pristine InP (110) facet, surface P atom (bonded to 3 In, and to Mo of the adsorbate; 0.3 Å below the adsorbate-free surface's top heavy atom) beside intact adsorbed MoF6, coverage 0.68 per nm² by PBEsol ΔSCF on r2SCAN+rVV10 geometries (remark: its lab check passed, but had no case like this) => core-level P 2p3/2 binding energy (from the vacuum level of the adsorbate-free surface, calibrated to one measured line) 133.82 eV, core-level P 2p3/2 binding-energy shift (relative to the substrate's own line) 0.31 eV
wet-etch step in which H$_3$PO$_4$ in water breaks the Si-O bond of the SiO$_2$ cluster model Si(OH)$_3$-OSi(OH)$_2$F, 3 further explicit waters, etchant at 1 mol/L, associative path by PBE0-D3(BJ)/SMD//B3LYP-D4 (remark: this method missed its lab check; in ωB97M-V/SMD it lies below a neighboring minimum, so is no barrier from that side) => Gibbs energy of the second transition state relative to the separated reactants (H transfer, 25 °C) 45.0 kJ/mol
single Pb atom adsorbed on monolayer 1T-SnS$_2$ by transition-state theory on rev-vdW-DF2 with r2SCAN+rVV10's prefactor (remark: the same calculation in r2SCAN+rVV10 missed its lab check on barriers) => rate per path of hopping in the easiest direction (25 °C) 2.6e+07 s⁻¹, rate per path of hopping in the easiest direction (100 °C) 2.6e+08 s⁻¹, rate per path of hopping in the easiest direction (250 °C) 3.7e+09 s⁻¹, rate per path of hopping in the easiest direction (400 °C) 1.6e+10 s⁻¹
bare CoSi2(111), ending in a Si-Co-Si trilayer, surface Co atom (bonded to 7 Si, and to Nb of the adsorbate; 0.6 Å below the adsorbate-free surface's top heavy atom; one of 3 alike) beside reacted NbCl5 (split into Cl3Nb (on Co and Si) and 2 × Cl (on Si)), coverage 0.91 per nm² by PBEsol ΔSCF on r2SCAN+rVV10 geometries (remark: its lab check passed, but had no case like this; its calibration, in a metal, may not carry over; other products may be lower) => core-level Co 2p3/2 binding energy (from the Fermi level, calibrated to one measured line) 778.44 eV
orthorhombic Hf0.5Zr0.5O2(100) on amorphous SiO2, O atom (bonded to 1 O at 1.46 Å, 2 Hf at 2.10 to 2.29 Å and 1 Zr at 2.21 Å; 2.5 Å from the defect's centre; 2.1 Å into the orthorhombic Hf0.5Zr0.5O2 from the interface) at an O vacancy with added 2 F (charge +2; 0.3 Å into the orthorhombic Hf0.5Zr0.5O2 from the interface) in a stack by r2SCAN ΔSCF on HSE06 geometries (remark: atoms' shifts narrowly missed their lab check; one small model of the interface; the alloy is an ordered stand-in; the defect has rebonded away from its first site; a final state kept from drawing electrons into an empty level) => core-level O 1s binding-energy shift (relative to the mean line inside the orthorhombic Hf0.5Zr0.5O2 without the defect) 3.30 eV
rhodium aluminide (Pm$\bar{3}$m, No. 221), S at a vacancy trap on the Rh sublattice, S next to 8 Al and 5 Rh by DFT (r2SCAN) => shortest S-Al distance 2.40 Å, shortest S-Rh distance 2.53 Å, distance of S from the nearest ideal Rh site (a vacated one) 0.49 Å
monoclinic zirconium dioxide (P2$_1$/c, No. 14), lead substituting for zirconium (PbZr), charge +1, spin 1/2, about C1 symmetry, nucleus: Pb with 7 O at 2.09 to 2.49 Å, part of the defect, 2.49 Å from the atom with the most spin by r2SCAN on HSE06 geometries => net spin on the atom (in its Voronoi cell) 0.000 electrons
amorphous In-Ga-Zn-O (In:Ga:Zn = 4:2:3), O atom (bonded to 2 In and 1 Ga; 3.14 Å from the defect) at an O vacancy with one H 3.7 Å away (charge -1; as H on metal; the missing O was bonded to 1 In, 1 Ga and 2 Zn; the metals nearest to the vacant site are Zn at 1.6 Å, In at 2.0 Å, In at 2.2 Å, Zn at 2.3 Å and Ga at 3.0 Å) by DFT (r2SCAN) (remark: such values missed their lab check; a learned potential made the glass; it may ionize in a larger cell; metals trap two of the electrons, and in HSE06 such forms are almost never as stable as charge +1) => quadrupole coupling C_Q of ¹⁷O 5.82 MHz, field-gradient asymmetry η 0.37
N$_2$H$_4$* dissociating into NH$_2$NH* and H* on Mo (110) precovered with 1.1 methylbenzene per square nanometre, 1.75 nm² cell by rev-vdW-DF2 (remark: this method missed its lab check on clean surfaces' barriers; any barrier to entering the layer is left out) => energy of the transition state relative to the gas-phase reactant -1.03 eV
ZrF$_3$-NHZr(OH)$_3$ + H2O reaction (aq, Zr–N cleavage, cluster model of oxidized Zr nitride surface), 3 further explicit waters, in pure water, hydrolysis by PBE0-D3(BJ)/SMD//B3LYP-D4 (remark: this method missed its lab check; includes the metal's uptake of water; the metal may hold too few waters; forms with a further bridge, which can be much lower, were left out) => Gibbs energy of the transition state relative to the separated reactants (Zr-N breaks, 25 °C) -94.2 kJ/mol
gallium vacancy near the interface of an Al$_2$O$_3$ layer on the Ga-terminated GaAs(001) surface, 0.1 Å into the GaAs from interface 1, the upper cation-terminated (001) face of GaAs against Al2O3, at a site bonded to 2 As + 3 O, Fermi level at the VBM of GaAs, against α-Ga by hybrid DFT (HSE06) (remark: one site in one model; includes a wider rearrangement of the stack; a hybrid's energy for a metal is a doubtful reference; not checked against measurements) => formation energy (charge -1) 3.08 eV
baddeleyite-type hafnia, pair made of the hafnium vacancy and the hydrogen interstitial (V$_{\mathrm{Hf}}$–H$_{\mathrm{i}}$), net spin 0 μB at charge +1 and 1 μB at charge 0, in a metastable form at charge 0 by hybrid DFT (HSE06) (remark: a lower electronic state was found; one vibration describes it poorly; such values missed their lab check) => Huang Rhys factor (charge +1, from the geometry of charge 0) 36, effective phonon energy (charge +1, along the +1/0 configuration coordinate) 61 meV, Huang Rhys factor (charge 0, from the geometry of charge +1) 140, effective phonon energy (charge 0, along the +1/0 configuration coordinate) 28 meV
a-In-Zn-O (cation ratio In:Zn = 1:5), In atom (bonded to 5 O; 2.83 Å from the defect) at an O vacancy holding two H (charge 0; as two H on metals; the missing O was bonded to 2 In and 2 Zn; nearest metals Zn at 2.1 Å, Zn at 2.1 Å, In at 2.2 Å, In at 2.8 Å and Zn at 3.2 Å) by DFT (r2SCAN) (remark: such values missed their lab check, which had only other elements; a learned potential made the glass) => quadrupole coupling C_Q of ¹¹⁵In 252 MHz, field-gradient asymmetry η 0.34
Cl + B(CH$_3$)$_3$ → HCl + B(CH$_2$)(CH$_3$)$_2$ (abstraction, gas phase) by PW6B95-D3(BJ)//ωB97X-D3(BJ) => reaction enthalpy at 298 K -30.1 kJ/mol
gallium(III) nitride, pair made of scandium substituting for gallium and the fluorine interstitial (Sc$_{\mathrm{Ga}}$–F$_{\mathrm{i}}$), charge -1 by DFT (r2SCAN) => Bader charge of N (one atom 2.0 Å from the defect's centre) -1.63 e, Bader charge of N (mean over 2 atoms 2.1 Å from the defect's centre) -1.66 e, Bader charge of Ga (mean over 2 atoms 2.5 Å from the defect's centre) 1.69 e, Bader charge of Ga (mean over 2 atoms 2.7 Å from the defect's centre) 1.61 e, Bader charge of N (mean over 3 atoms 3.0 Å from the defect's centre) -1.59 e, Bader charge of N (one atom 3.1 Å from the defect's centre) -1.69 e
aqueous conversion of [La(HSO4)(H2O)7]²⁺ (square antiprismatic, singlet, ligand bound by 1 sulfuryl O, protonated at sulfuryl O) to [La(HSO4)(H2O)8]²⁺ (capped square antiprismatic, singlet, ligand bound by 1 sulfuryl OH, protonated at coordinated sulfuryl O), balanced by liquid water; ligand, in any protonation state: sulfate by ωB97M-V/SMD//B3LYP-D4 with no outer waters (remark: not checked against measurements) => standard Gibbs energy change at 25 °C 18.1 kJ/mol
(101)-oriented alpha-cristobalite SiO$_2$ with 4.9 Q3 Si-OH surface sites per nm², band of the bend of OH bonded to Si (mixed with the Si-O stretch of OH bonded to Si; motion of the slab's own bonds; 3 modes per cell) at the reacting site after the step O-H* + HfI4 → O-HfI3* + HI, 1.6 nm² cell by DFT-PBEsol (remark: not checked against measurements; the product may have lower forms; less sure, as it couples to atoms that were held) => infrared intensity (per cell, field normal to the surface) 140 km/mol
reaction Si2Cl6* → 2 SiCl3* on Co/Si-terminated CoSi(100) precovered with 13.7 Si per nm², 1.17 nm² cell by harmonic transition-state theory on r2SCAN+rVV10//rev-vdW-DF2 (remark: the same calculation in rev-vdW-DF2 missed its lab check on clean surfaces' barriers; the barrier may be too low, as DFT didn't follow the whole path; DFT didn't follow the whole path; the slab's lower magnetic state isn't used; may be too fast, as any rise to the separated fragments isn't counted) => log10 of the forward rate constant in s⁻¹ (200 °C) 4.0, log10 of the forward rate constant in s⁻¹ (300 °C) 5.5, log10 of the forward rate constant in s⁻¹ (400 °C) 6.6, log10 of the reaction probability per collision from the gas (300 °C) -6.5
bare Ru(0001), band of the rock of CH3 bonded to Si (the lower in wavenumber of 2 such; 3 modes per cell) at the reacting site after the step SiMe3* → SiMe2* + Me* (earlier: SiMe3(NMe2) dissociates at its bond to NMe2), 1.0 nm² cell by rev-vdW-DF2 (remark: such values missed their lab check in r2SCAN+rVV10; the product may have lower forms) => harmonic wavenumber (intensity-weighted mean) 687 cm-1
gas-phase oxidative addition Rh(MeCp) + CH4 → RhH(MeCp)(CH3) by ωB97M-V//ωB97X-D3(BJ) => Eckart tunneling factor at the highest transition state (100 °C, singlet path) 1.4, Eckart tunneling factor at the highest transition state (200 °C, singlet path) 1.2, Eckart tunneling factor at the highest transition state (300 °C, singlet path) 1.1, Eckart tunneling factor at the highest transition state (400 °C, singlet path) 1.1
monoclinic (P21/c) HfO2 with La on 12.5% of the cation sites and Mo on 6.25% of the cation sites, stress-free, one quasi-random Hf26La4Mo2O64 cell by r2SCAN+rVV10 (remark: the monoclinic phase is strongly distorted) => mean Born effective charge of La 4.30 e, mean Born effective charge of Hf 5.24 e, mean Born effective charge of Mo 6.85 e, mean Born effective charge of O -2.61 e
reaction Al(N(CH3)2)(iPr-amd)* → Al(N(CH3)2)* + iPr-amd* on Al/Cu-terminated η2-CuAl(001) (axes b < c < a), iPr-amd: N,N'-diisopropylacetamidinate by rev-vdW-DF2 (remark: this method puts whole depositions too far uphill) => reaction energy (each species adsorbed separately) -0.23 eV
amorphous In-Ga-Zn-O (In:Ga:Zn = 2:3:1), In atom (bonded to 6 O; 3.03 Å from the defect) at interstitial H (charge -1; as H on metal; nearest metals Ga at 1.7 Å, In at 2.2 Å, Ga at 2.8 Å, Zn at 2.9 Å and In at 3.0 Å) by DFT (r2SCAN) (remark: not checked against measurements; a learned potential made the glass; usually not the lowest form at this charge; includes a lasting rearrangement of the glass; without the cell's charged background, about 0.2 eV higher per unit of positive charge; with the core hole its sign may differ) => initial-state In 1s binding-energy shift (relative to its element's mean in the defect-free film) 0.21 eV, initial-state In 1s binding-energy shift (relative to the same atom without the defect) 0.45 eV
a-Ga-Zn-O (cation ratio Ga:Zn = 5:1), O atom (bonded to 4 Ga; 2.60 Å from the defect) at an O vacancy holding two H (charge 0; as two H on metals; the missing O was bonded to 3 Ga; nearest metals Ga at 1.7 Å, Ga at 1.9 Å, Ga at 2.1 Å, Zn at 2.9 Å and Ga at 3.0 Å) by DFT (r2SCAN) (remark: such values missed their lab check; a learned potential made the glass) => quadrupole coupling C_Q of ¹⁷O 2.75 MHz, field-gradient asymmetry η 0.88
titanium silicocarbide (P6$_3$/mmc, No. 194), chromium diffusion by exchange with a vacancy, on Si's site, paired with a vacancy of Si by DFT (r2SCAN) (remark: not checked against measurements; activation energies built on it missed their lab check) => migration barrier (within the (001) plane) 0.79 eV, top of the highest hop in which the guest moves (above the lowest guest-vacancy pair) 0.79 eV
SiH$_3$ adsorption on the Ru/Si-terminated CsCl-type RuSi(110) surface bearing 13.4 O per nm², 0.97 nm² cell by rev-vdW-DF2 (remark: the surface itself rearranges; the layer rearranges into a lower form than its reference; the layer has a lower arrangement that the search missed; may include a further rebuilding of the surface) => net Bader charge on the adsorbate 0.21 e, work function change on adsorption -0.30 eV, highest harmonic wavenumber of the adsorbate 2174 cm-1
titanium disilicide (Cmcm, No. 63), aluminum substituting for silicon (AlSi), the lowest of the inequivalent sites, rich limits set by the pure elements or spontaneous vacancies, ignoring other compounds by optB86b-vdW on r2SCAN geometries (remark: not checked against measurements) => solution energy (Ti-rich, Al from bulk Al) -0.91 eV, solution energy (Si-rich, Al from bulk Al) -0.06 eV
reaction AlH(CH3)2* → AlH(CH3)* + CH3* on Al-terminated RuAl(100) precovered with 3.1 (Cp) per nm², 1.61 nm² cell by harmonic transition-state theory on RPBE//rev-vdW-DF2 (remark: no saddle, and the path may rise further) => log10 of the backward rate constant in s⁻¹ (300 °C, per site at unit coverages) 7.4
a-In-Zn-O (cation ratio In:Zn = 1:1), O atom (neighbours In at 2.10 Å (which has 6 O), In at 2.14 Å (5 O), In at 2.15 Å (6 O); 2.86 Å from the defect) at interstitial H (charge -1; as H on metal; nearest metals Zn at 1.6 Å, In at 1.9 Å, Zn at 2.2 Å, In at 3.2 Å and In at 3.2 Å) by HSE06 ΔSCF on r2SCAN geometries (remark: not checked against measurements; a learned potential made the glass; usually not the lowest form at this charge; without the cell's charged background, about 0.2 eV higher per unit of positive charge) => core-level O 1s binding-energy shift (relative to its element's mean in the defect-free film) -0.39 eV
H adsorbed on the Si-terminated (112) surface of tetragonal WSi$_2$ with 8.0 preadsorbed Cl atoms per nm², 1.24 nm² cell by rev-vdW-DF2 (remark: the surface itself rearranges; the layer rearranges into a lower form than its reference; may include a further rebuilding of the surface) => net Bader charge on the adsorbate -0.63 e, work function change on adsorption 0.00 eV, highest harmonic wavenumber of the adsorbate 1645 cm-1
the intermediate in the aqueous cleavage of the Si-N bond of Si(OH)3-NHSiF3 (a cluster model of silicon nitride) by OH⁻, 3 further explicit waters, etchant at 1 mol/L, associative path; at this point: adduct by B3LYP-D4/C-PCM => Si-N distance (bond to the leaving group) 1.845 Å
Nb(110) + 4.3 Br/nm² (adsorbed on the bare surface), reaction HBr(g) → Br(surface) + 1/2 H2(g), 0.92 nm² cell by rev-vdW-DF2//r2SCAN+rVV10 (remark: r2SCAN+rVV10 missed its lab check) => mean reaction energy (from zero up to this coverage) -2.71 eV